DFT results

crystal & case & functional & remark & ⁷¹Ga quadrupole coupling constant (C_Q) [MHz] & η (EFG) \\
\hline
a-InGaZnO4 (low density, 4.75 g/cc) & Ga atom (bonded to 4 O; 3.62 Å from the defect) at an O vacancy (charge +2; the missing O was bonded to 2 In and 2 Zn; nearest metals Zn at 1.9 Å, Zn at 2.3 Å, In at 2.3 Å, In at 3.0 Å and Zn at 3.3 Å) & r²SCAN & such values missed their lab check; a learned potential made the glass; the structure isn't a minimum in HSE06; includes a lasting rearrangement of the glass & 27.1 & 0.26 \\